formula	symmetry	case	method	remark	result
Hg2SSe	I-42d	(110) surface, 10.6 Å film	r2SCAN	-	mean nearest-neighbour (NN) spacing 2.551 Å; slab thickness d between the centres of the outermost atoms 8.982 Å; shortest nearest-neighbor distance 2.488 Å
tetragonal AuMn$_{2}$Zr$_{3}$	P4/mmm, no. 123	(110) surface plane, t$_{film}$ = 6.7 Å	HSE06	doubtful	work function 3.95 eV
tetragonal Pd$_{14}$VMg	P4/mmm, no. 123	Cu replacing Pd (site 1 of 5), 1 out of 28	PBEsol	-	substitution energy 0.06 eV
tetragonal ZrY$_{2}$Sb$_{3}$	I4/mmm, no. 139	(110) surface plane, t$_{film}$ = 12.0 Å	HSE06	-	calculated band gap 0.00 eV